Calculated properties

Task: estimate the r2SCAN on HSE06 geometries result for Al on Zr's site next to Ge on Zr's site in monoclinic ZrO2 [P21/c] (charge 0, spin 1/2, about C1 symmetry, nucleus: Al with 6 O at 1.88 to 2.01 Å, part of the defect, 1.93 Å from the atom with the most spin) (remark: a lower, rearranged state exists).
Answer: aluminum-27 nuclear quadrupole coupling eQV_zz/h 3.57 MHz and atomic spin population (Voronoi partitioning) -0.007 electrons

Q: What does DD-r2SCAN give for substitutional carbon on the nitrogen site adjacent to the nitrogen vacancy in Si2N2O [No. 36] (minimum-energy configuration at every charge state) (remark: the supercell may bias an open shell's anisotropy; not checked against measurements)?
A: The minimum eigenvalue of the elastic dipole tensor P(q = -1), electron chemical potential at the VBM (positive for a defect that expands the host) is -10.9 eV, the elastic dipole tensor, middle principal component, q = -1, EF at VBM, positive if the defect expands the lattice is 4.4 eV and the largest elastic dipole eigenvalue at charge -1, Fermi energy at the valence-band maximum (positive if the lattice expands) is 17.1 eV.

Q: What does PBE0-D3(BJ)//ωB97X-D3(BJ) give for the gas-phase abstraction Ru(C6H6)(chd) + O → Ru(cyclo[CH2CHCHCHCHCH])(C6H6) + OH (chd: 1,3-cyclohexadiene) (remark: the same calculation in ωB97M-V missed its lab check on transition metals' reaction enthalpies)?
A: The heat of reaction ΔH at 298 K is -75.2 kJ/mol.

Task: estimate the r2SCAN+rVV10 result for the etch reaction CdF2(s) + 2 H2(g) → CdH2(g) + 2 HF(g) of bulk CdF2 [Fm-3m].
Answer: overall reaction energy per atom removed 3.78 eV

Q: What does r2SCAN+rVV10 give for a 4-atom silver cluster on oxygen-covered Mo(110) (1/2 monolayer, three-fold hollows, 2×1) (lowest in energy among the flat-lying isomers)?
A: The d_min(Ag-Ag) in the cluster is 2.57 Å, the minimum distance to surface O atoms is 2.29 Å, the Bader charge transfer from the cluster to the support (positive when the cluster loses electrons) is 0.34 e, the Hirshfeld net spin population N↑ − N↓ of the cluster is 0.0 Bohr magnetons and the energy to detach the cluster from the support with its shape held frozen (positive if bound) is 5.06 eV.

Q: What does optB88-vdW on rev-vdW-DF2 geometries give for an ordered monolayer of the phosphonic acid C6H6F9O3P (R-PO(OH)2 → RPO3H* + ½ H2, R = 1H,1H,2H,2H-perfluorohexyl) on (111) face of bare aluminum (2.9 molecules/nm², 1 per cell) (remark: not checked against measurements; a thicker slab binds a little more weakly)?
A: The SAM formation energy per molecule vs the unfunctionalized surface and gas-phase precursor (negative if exothermic) is -3.25 eV.

Q: What does r2SCAN meta-GGA give for substitutional chromium on the aluminum site in 2H-AlN (uncharged, 3 unpaired e⁻)?
A: The distance between Cr and its nearest N neighbour is 1.95 Å, the bond-stretching force constant k between Cr and its nearest N neighbor is 10.2 eV/Å², the chromium–nitrogen separation for the 2nd to 3rd closest neighbouring nitrogen atoms is 1.96 Å, the k_stretch(Cr–N) for the 2nd–3rd closest N atoms to Cr is 8.0 eV/Å², the distance between Cr and its 4th closest N neighbour is 1.98 Å and the k_stretch(Cr–N) for the 4th nearest N is 8.5 eV/Å².

Task: estimate the HSE06 hybrid DFT result for substitutional gold on the tungsten site in 2H-WS2 [No. 194] (remark: a charge may not be stable).
Answer: highest stable charge q 1 e

Task: estimate the r2SCAN+rVV10 result for a gain peak (mostly the O-H stretch of hydrogen-bonded OH bonded to three Al; the highest in wavenumber of 3 such) in the infrared difference spectrum (after less before, reacting groups only, field normal to the surface, 20 cm-1 line width) of the step O-H* + SiMe3(NMe2) → O-SiMe3* + HNMe2 on OH-terminated α-Al2O3(1-102) with 4.1 terminal OH nm⁻² and 4.1 bridging OH nm⁻² (cell covering 1.2 square nanometres) (remark: not checked against measurements; the product may have lower forms).
Answer: increase in infrared intensity per cell (equivalent single line of the same height) 230 km/mol

Q: What does LAK on r2SCAN geometries give for an In atom (bonded to 5 O; 2.51 Å from the defect) at interstitial H (charge +1; as a hydroxyl; nearest metals In at 2.5 Å, Ga at 2.5 Å, Ga at 2.7 Å, Ga at 3.1 Å and Ga at 3.1 Å) in indium gallium oxide (amorphous, 1 In per 1 Ga) (remark: such values missed their lab check, which had only other elements; a learned potential made the glass; includes a lasting rearrangement of the glass)?
A: The C_Q (e²qQ/h) of ¹¹⁵In is 89 MHz.

Task: estimate the LAK on r2SCAN geometries result for an O atom (bonded to 4 In; 3.70 Å from the defect) at an O vacancy holding one H (charge -1; as H on metal; the missing O was bonded to 3 In; nearest metals In at 1.9 Å, In at 2.0 Å, In at 2.7 Å, Zn at 3.0 Å and Zn at 3.1 Å) in amorphous In-Zn oxide (In:Zn = 2:1) (remark: such values missed their lab check; a learned potential made the glass; it may ionize in a larger cell; metals trap two of the electrons, and in HSE06 such forms are almost never as stable as charge +1).
Answer: ¹⁷O quadrupolar coupling constant C_Q 2.21 MHz

Q: What does DD-PBE0 on HSE06 geometries give for substitutional aluminum on the zirconium site adjacent to substitutional nitrogen on the oxygen site in HfZrO4 [No. 7] (polar orthorhombic phase, alternating Hf/Zr (001) layers, charge state +3, S = 1/2, O site coordinated by 1 Hf and 2 Zr (average distance 2.11 Å), approximately C1 symmetry)?
A: The combined contribution of all aluminum atoms to the net spin magnetisation is 0.02 electrons, the combined contribution of all hafnium atoms to the net spin magnetisation is 0.02 electrons, the combined contribution of all nitrogen atoms to the net spin magnetisation is 0.57 electrons, the combined contribution of all oxygen atoms to the net spin magnetisation is 0.39 electrons and the combined contribution of all zirconium atoms to the net spin magnetisation is 0.00 electrons.

Q: What does r2SCAN+rVV10//rev-vdW-DF2 give for the reaction Ni(CH2CHCH2)Cp(g) + 21 O3(g) → Ni(s) + 8 CO2(g) + 21 O2(g) + 5 H2O(g) (remark: this method missed its lab check, putting depositions too far uphill)?
A: The reaction energy from total electronic energies is -82.38 eV, the ΔG_rxn (200 °C, each gas at 1 bar) is -90.13 eV, the ΔG_rxn (300 °C, each gas at 1 bar) is -91.84 eV and the ΔG_rxn (400 °C, each gas at 1 bar) is -93.50 eV.

Task: estimate the PBEsol at r2SCAN's lattice result for substitutional carbon on the phosphorus site adjacent to substitutional selenium on the phosphorus site in zinc-blende InP [No. 216] (charge 0, Cs symmetry, local vibrational mode: the 2nd highest of 3).
Answer: harmonic vibrational frequency (64-site supercell, single k-point) 524 cm^-1

Task: estimate the ωB97X-D3(BJ) result for the transition state for the gas-phase ligand-exchange reaction GeH4 + AlI3 → GeH3I + AlHI2 (on the singlet surface).
Answer: length of the Ge-H bond being cleaved 1.86 Å, Mayer bond index of the breaking Ge···H bond 0.37, length of the Al-I bond being cleaved 2.56 Å, Mayer bond index of the breaking Al···I bond 0.81, r_Ge–I (forming bond) 2.86 Å and Mayer bond index for the forming Ge-I bond 0.53

Q: What does DFT-LDA give for a sheet of NbOI2-type NbOFCl, F side up and Cl side down (in a form with the cell's two metals shifted opposite ways, on its own relaxed lattice) (remark: not checked against measurements; it has no polar well)?
A: The total energy with respect to the polar structure is -0.15 meV per 8-atom cell.

Task: estimate the HSE06 on r2SCAN+rVV10 geometries result for polar orthorhombic HfO2 (space group 29) with cation-site Al at 12.5% and compensating O vacancies on 3.12% of the O sublattice (Hf28Al4O62 SQS (one configuration), (111) film strained biaxially by -2%, collective polarization reversal with role reversal of polar and spacer layers) (remark: a more distorted form of the stress-free polar phase is lower).
Answer: theoretical bandgap (at the transition state) 5.68 eV

Task: estimate the binary-encounter-Bethe (BEB) theory on G0W0 levels//ωB97X-D3(BJ) result for gaseous OH (name: hydroxyl radical) (remark: not checked against measurements).
Answer: total electron-impact ionization cross section Q_ion(200 eV) 1.74 Å², total electron-impact ionization cross section Q_ion(500 eV) 1.11 Å² and total electron-impact ionization cross section Q_ion(1000 eV) 0.691 Å²

Q: What does HSE06 on r2SCAN geometries give for a Ga atom (with a share of the trapped electrons; neighbours O at 1.90, 1.94 and 2.16 Å; nearest metal Ga at 2.62 Å; 3.17 Å from the defect) at interstitial H (charge -1; as a hydroxyl; nearest metals Ga at 2.5 Å, In at 2.6 Å, Ga at 2.8 Å, In at 2.9 Å and Ga at 2.9 Å) in indium gallium oxide (amorphous, 1 In per 2 Ga) (remark: such values missed their lab check; a learned potential made the glass; metals trap two of the electrons, and in HSE06 such forms are almost never as stable as charge +1; includes a lasting rearrangement of the glass)?
A: The C_Q (e²qQ/h) of ⁷¹Ga is -37.9 MHz and the electric field gradient asymmetry parameter is 0.76.

Task: estimate the DFT (PBEsol) result for Si on Au's site at the 1/2⟨110⟩ 60° dislocation in Au [No. 225] (b = 1/2⟨110⟩, line direction ⟨110⟩, slip plane (111), defect spacing of 8.7 Å along the line).
Answer: shortest interatomic distance to Si in the bulk crystal 2.84 Å and Löwdin atomic charge on Si (bulk) -0.70 e

Task: estimate the rev-vdW-DF2//r2SCAN+rVV10 result for the reaction SiH2Cl2(g) → SiH2Cl* + Cl* (dissociative adsorption; SiH2Cl goes to the Ga adatom and Cl to the Ga rest atom) at an adatom and the nearest rest atom (bare Ga and bare Ga) on clean Ga-adatom GaN(0001)-(2×2) surface (cell cross-section 1.05 nm² parallel to the surface) (remark: not checked against measurements).
Answer: adsorption energy before reaction, E(adsorbed) − E(separated) -0.52 eV and reaction energy for the lowest-energy site found, from separated reactants to product -1.97 eV

Q: What does DFT-LDA give for wurtzite-type GaN with magnesium substituted on 8.33% and silicon on 8.33% of the cation sites ((0001) film, biaxial strain ε = +2%, one Ga40Mg4Si4N48 quasirandom cell, lowest-lying unconstrained +P to −P path found, 48 f.u.) (remark: not checked against measurements)?
A: The polarization switching barrier is 97.5 meV per formula unit.

Q: What does r2SCAN-D4/SMD//B3LYP-D4 give for Si-O scission by HO2⁻(aq) (no O-O scission in the anion, SiO2 modeled as the cluster Si(OSiH3)2F-OSiH3) (associative attack at 1 molar etchant, with 3 more water molecules included explicitly) (remark: this method missed its lab check; another of the molecules may react from a side branch more easily)?
A: The ΔG‡ at 25 °C (maximum rise in G from the reactants or any prior minimum) is 61.7 kJ/mol and the lg(k/s⁻¹) per bond from Eyring theory at 25 °C and c(etchant) = 1 mol/L is 2.0.

Task: estimate the RPBE-D3(0) on r2SCAN+rVV10 geometries result for one H2O molecule on free-standing graphene with a trivacancy (remark: r2SCAN+rVV10 missed its lab check on the few such cases measured; the molecule can also react with the sheet).
Answer: E_ads (physisorption, negative = bound) -0.159 eV